Simulation summary

We ran RPBE-D3(0) on r²SCAN+rVV10 geometries on one HF molecule on free-standing graphene with a four-atom hole (one C and its three neighbours) (remark: r2SCAN+rVV10 missed its lab check on the few such cases measured; assumes that the spin changes freely; partly strain, at r2SCAN+rVV10's lattice constant) and found that its through-plane migration barrier (physisorbed state → TS) is 2.76 eV.